Simulation summary

[rev-vdW-DF2] CdGe2Cl6 (P-3m1): ΔH_f = -1.0 eV atom⁻¹